| crystal | space group | theory | θ_CW [K] |
|---|---|---|---|
| La5Sb3 | P63/mcm | r2SCAN | 3.8 |